Calculated properties

a-InGaZnO (In:Ga:Zn = 1:3:6), O atom (bonded to 1 In and 4 Zn at 1.96 to 2.60 Å), defect-free, quenched sample 5 by r²SCAN with semicore states (remark: such values missed their lab check; a learned potential made the glass) -> ¹⁷O quadrupolar coupling constant C_Q 1.34 MHz
a-InGaZnO (In:Ga:Zn = 3:2:1), Ga atom (neighbours O at 1.88, 1.91, 1.91 and 2.00 Å; H at 1.69 Å; nearest metal Zn at 2.91 Å; 1.69 Å from the defect) at interstitial H (charge -1; as H on metal; nearest metals Ga at 1.7 Å, In at 2.1 Å, In at 2.1 Å, In at 2.9 Å and Ga at 3.2 Å) by HSE06 on r²SCAN geometries (remark: such values missed their lab check; a learned potential made the glass; usually not the lowest form at this charge) -> NQCC C_Q for Ga-71 -17.0 MHz, quadrupole asymmetry parameter η 0.40
Al2O3 on Al0.25Ga0.75N(0001), Al atom (bonded to 5 O at 1.78 to 1.89 Å; 1.7 Å from the defect's centre; 4.2 Å into the amorphous Al2O3 from the interface at the Ga face (0001) of Al0.25Ga0.75N) at an O vacancy (charge +2; 2.7 Å into the amorphous Al2O3 from the interface at the Ga face (0001) of Al0.25Ga0.75N) in a stack by HSE06 (remark: one small model of the interface; the glass has partly ordered) -> IAO partial charge on Al in the ground state 1.31 e
regular Si–O bond, near-interface, SiO2 on Al0.25Ga0.75N polar faces, 1.6 Å into the amorphous SiO2 from interface 1, the metal face, (0001), of Al0.25Ga0.75N against SiO2, total charge 0, reaction: Si-O + HF → Si-F + H-O by HISS (remark: one path at one site in one model; may include a change elsewhere in the stack; not checked against measurements) -> forward reaction barrier 1.65 eV, E_a,rev 2.98 eV, reaction energy, ΔE -1.33 eV
Nb4N3 (I4/mmm), Ge impurity, rich limits set by the pure elements or spontaneous vacancies, ignoring other compounds by r²SCAN (remark: not checked against measurements; this route is in doubt) -> equilibrium activation energy for diffusion by the interstitial mechanism, relative to its most stable site (Nb-rich limit) 4.79 eV, equilibrium activation energy for diffusion by the interstitial mechanism, relative to its most stable site (N-rich limit) 6.42 eV
m-HfO2, pair made of lutetium replacing hafnium and tungsten replacing hafnium (LuHf–WHf), in its lowest form at each charge by r²SCAN (remark: not checked against measurements) -> charge-state transition level (1+/0) referenced to the VBM 2.45 eV, pressure dependence of the (+1/0) level above E_V, d(E_T − E_V)/dP 11 meV/GPa, shift per unit pressure of the (+1/0) trap depth measured from the conduction band edge, E_C − E_T -6 meV/GPa
Ni60Al15C25 as a non-crystalline solid, melt-quenched, begun with parallel moments by PBEsol (remark: some light atoms bonded to each other; a learned potential made the glass) -> mass per unit volume 6.99 g/cc
gaseous Nb(NtBu)F3, name: (tert-butylimido)trifluoroniobium by binary-encounter-Bethe (BEB) theory on G0W0 levels//ωB97X-D3(BJ) (remark: not checked against measurements) -> σ_max (total electron-impact ionization) 20.6 Å², electron ionization (EI) cross-section peak energy 87 eV
a-InGaZnO (In:Ga:Zn = 2:1:1), O atom (neighbours Zn at 2.03 Å (which has 5 O), In at 2.08 Å (6 O), Zn at 2.08 Å (4 O), In at 2.10 Å (4 O); 3.17 Å from the defect) at an O vacancy holding one H (charge -1; as H on metal; the missing O was bonded to 1 In, 1 Ga and 1 Zn; nearest metals Ga at 1.5 Å, In at 1.9 Å, Zn at 2.4 Å, Ga at 3.4 Å and Ga at 3.6 Å) by r²SCAN (remark: not checked against measurements; a learned potential made the glass; it may ionize in a larger cell; metals trap two of the electrons, and in HSE06 such forms are almost never as stable as charge +1; without the cell's charged background, about 0.2 eV higher per unit of positive charge; with the core hole its sign may differ) -> initial-state oxygen 1s core-electron binding energy minus its mean value in the film without defects 0.28 eV, initial-state O 1s core-level shift (CLS) from the same atom's binding energy in the pristine structure 0.39 eV
amorphous oxide of In and Zn in the atomic ratio 1:3, In atom (bonded to 6 O; 3.77 Å from the defect) at an O vacancy with one H 3.7 Å away (charge -1; as H on metal; the missing O was bonded to 4 Zn; the metals nearest to the vacant site are Zn at 1.3 Å, Zn at 1.7 Å, Zn at 1.7 Å, Zn at 2.8 Å and In at 3.3 Å) by r²SCAN (remark: not checked against measurements; a learned potential made the glass; it may ionize in a larger cell; metals trap two of the electrons, and in HSE06 such forms are almost never as stable as charge +1; includes a lasting rearrangement of the glass; without the cell's charged background, about 0.2 eV higher per unit of positive charge; with the core hole its sign may differ) -> initial-state indium 1s core-electron binding energy minus its mean value in the film without defects -0.12 eV, initial-state In 1s core-level shift (CLS) from the same atom's binding energy in the pristine structure 0.08 eV
SiH4 on Ru(0001) with 3.1 Me-amd nm⁻² preadsorbed, 1.59 nm² cell, Me-amd: N,N'-dimethylacetamidinate by rev-vdW-DF2 (remark: this method missed its lab check on clean surfaces; an adsorbed state may be short-lived; it may split as it lands) -> ΔE_ads (negative for stable adsorption) -1.89 eV
amorphous In-Ga-Zn oxide (In:Ga:Zn = 3:1:2), In atom (bonded to 5 O; to 6 O without the defect; 2.29 Å from the defect) at an O vacancy holding one H (charge +1; as H on metal; the missing O was bonded to 3 In and 1 Ga; nearest metals Ga at 1.9 Å, In at 2.2 Å, In at 2.3 Å, In at 2.7 Å and Zn at 3.0 Å) by r²SCAN (remark: such values missed their lab check, which had only other elements; a learned potential made the glass) -> C_Q (e²qQ/h) of ¹¹⁵In 90 MHz, quadrupole asymmetry parameter η 0.06